Simulation summary

When the (100) surface of rubidium tetrachlorochromate(II) (I4/mmm) (12.4-Å-thick slab) is calculated with DFT-r2SCAN, the surface energy per unit area is 0.21 J/m^2.
We ran DFT-PBEsol on the (110) surface of Zr4N (Cmce) (8.4 Å film) and found that its surface energy per unit area is 2.33 J/m^2.
We ran DFT-HSE06 on the (110) surface of TaMo$_{10}$ (C2/m) (8.3-Å-thick slab) (remark: doubtful: it includes the strain energy of another functional's geometry) and found that its surface energy per unit area is 3.53 J/m^2.
We ran DFT-HSE06 on the (010) surface of Sc$_{6}$ZnAl$_{5}$ (Cmmm) (14.2-Å-thick slab) (remark: doubtful: it includes the strain energy of another functional's geometry) and found that its surface energy per unit area is 1.38 J/m^2.
When the (010) surface of YWN$_{3}$ (C2/m) (7.1-Å-thick slab) is calculated with r²SCAN+SOC, the surface energy per unit area is 1.44 J/m^2.
We ran PET-OMat-S (machine-learned potential) on the (11$\bar{2}$0) surface of NiCu$_{2}$Al (R3m) (7.9-Å-thick slab) and found that its surface energy per unit area is 1.52 J/m^2.
We ran rVV10 on the (001) surface of Ca3RhCu (Pmmn) (19.4 Å film) (remark: doubtful: it includes the strain energy of another functional's geometry) and found that its surface energy per unit area is 0.71 J/m^2.
When the (10$\bar{1}$0) surface of dizirconium silicide (P$\bar{6}$2m) (6.3-Å-thick slab) is calculated with HSEsol (remark: doubtful: it includes the strain energy of another functional's geometry), the surface energy per unit area is 2.36 J/m^2.
We ran HSEsol on the (10-11) surface of AlB2-type MgB2 (P6/mmm) (12.7 Å film) (remark: doubtful: it includes the strain energy of another functional's geometry) and found that its surface energy per unit area is 2.00 J/m^2.
We ran DFT-PBEsol on the (11$\bar{2}$0) surface of SrAl (R$\bar{3}$m) (8.9-Å-thick slab) and found that its surface energy per unit area is 0.73 J/m^2.
When the (100) surface of Na$_{2}$InGaSe$_{4}$ (I$\bar{4}$) (16.8-Å-thick slab) is calculated with PET-OMat-S (machine-learned potential), the surface energy per unit area is 0.36 J/m^2.
We ran PET-MAD-S 1.6 (machine-learned potential) on the (010) surface of La2IrPd (P21/m) (4.4 Å film) and found that its surface energy per unit area is 0.88 J/m^2.
We ran DFT-r2SCAN on the (100) surface of Zn$_{6}$S$_{5}$Se (C2) (17.2-Å-thick slab) and found that its surface energy per unit area is 0.55 J/m^2.
When the (10$\bar{1}$0) surface of LaScNi$_{2}$Ga$_{2}$ (P$\bar{3}$m1) (14.7-Å-thick slab) is calculated with PET-OMat-S (machine-learned potential) (remark: doubtful: the cells may differ in a second way, such as a distortion that only some of them made, so their differences needn't come from the stated change), the surface energy per unit area is 1.32 J/m^2.
When the (110) surface of Ta$_{2}$Ru (P4/mmm) (4.5-Å-thick slab) is calculated with DFT (LDA) (remark: doubtful: it includes the strain energy of another functional's geometry), the surface energy per unit area is 2.71 J/m^2.
When the (0001) surface of Mg$_{3}$Hf$_{3}$Zr (P6$_{3}$/m) (12.3-Å-thick slab) is calculated with DFT-PBEsol, the surface energy per unit area is 1.36 J/m^2.
We ran MACE-MPA-0 (machine-learned potential) on the (0001) surface of Co$_{2}$Ga$_{2}$Sn (P$\bar{3}$m1) (14.6-Å-thick slab) and found that its surface energy per unit area is 1.42 J/m^2.
When the (110) surface of CrCu$_{8}$ (I4/mmm) (10.8-Å-thick slab) is calculated with PET-OMat-S (machine-learned potential), the surface energy per unit area is 1.52 J/m^2.
When the (11$\bar{2}$0) surface of CoNi$_{2}$Zn (R$\bar{3}$m) (3.8-Å-thick slab) is calculated with DFT-r2SCAN, the surface energy per unit area is 2.08 J/m^2.
When the (001) surface of MnPd$_{4}$ (I4/m) (3.9-Å-thick slab) is calculated with DFT-r2SCAN (remark: not the ground state), the surface energy per unit area is 1.71 J/m^2.
We ran SevenNet-l3i5 (machine-learned potential) on the (110) surface of Sr2Sn3O8 (C2/m) (11.1 Å film) and found that its surface energy per unit area is 0.91 J/m^2.
When the (001) surface of Ti$_{2}$GeO$_{6}$ (P4$_{2}$/mnm) (17.6-Å-thick slab) is calculated with rigid-ion Morse (force field), the surface energy per unit area is 2.37 J/m^2.
We ran MACE-MPA-0 (machine-learned potential) on the (100) surface of Mn$_{2}$Pt$_{5}$Zn (Pbam) (8.1-Å-thick slab) and found that its surface energy per unit area is 1.93 J/m^2.
We ran PBEsol+D3(BJ) on the (110) surface of Zn$_{3}$S$_{2}$Se (Cmc2$_{1}$) (11.3-Å-thick slab) (remark: doubtful: it includes the strain energy of another functional's geometry) and found that its surface energy per unit area is 0.69 J/m^2.
When the (11$\bar{2}$0) surface of B$_{5}$P$_{2}$AsSb$_{2}$ (R3m) (5.2-Å-thick slab) is calculated with DFT-r2SCAN, the surface energy per unit area is 1.32 J/m^2.
When the (100) surface of HgTl$_{4}$S$_{2}$ (P$\bar{1}$) (15.5-Å-thick slab) is calculated with MS-PBEl (remark: doubtful: it includes the strain energy of another functional's geometry), the surface energy per unit area is 0.11 J/m^2.
When the (11-20) surface of PrAlH6 (R-3m) (6.3 Å film) is calculated with DFT-PBEsol, the surface energy per unit area is 0.57 J/m^2.
We ran DFT-PBEsol on the (010) surface of Ca$_{3}$Co$_{4}$Ga$_{2}$ (C2/m) (6.1-Å-thick slab) and found that its surface energy per unit area is 1.39 J/m^2.
When the YMn2GeSi (100) surface (I4mm, #107) (5.8 Å film) is calculated with DFT-r2SCAN (remark: doubtful: it includes the strain energy of another functional's geometry), the surface energy per unit area is 1.85 J/m^2.
We ran DFT-HSE06 on the (11$\bar{2}$0) surface of Ta$_{2}$MoN$_{3}$ (P$\bar{6}$m2) (5.8-Å-thick slab) (remark: doubtful: it includes the strain energy of another functional's geometry) and found that its surface energy per unit area is 2.81 J/m^2.
When the (11$\bar{2}$0) surface of Ti$_{2}$GaN (R3m) (5.9-Å-thick slab) is calculated with PET-OMat-S (machine-learned potential), the surface energy per unit area is 1.99 J/m^2.
We ran r²SCAN+SOC on the (110) surface of AuAg8 (I4/mmm) (6.1 Å film) (remark: doubtful: it includes the strain energy of another functional's geometry) and found that its surface energy per unit area is 1.06 J/m^2.